DFT results

Na<sub>3</sub>LiH<sub>4</sub> [Pm-3m]
functional: PW91
remark: doubtful: the cell and its end members may not have kept one structure
ΔE<sub>mix</sub> vs. Fm-3m LiH and Fm-3m NaH: 44.95 meV/atom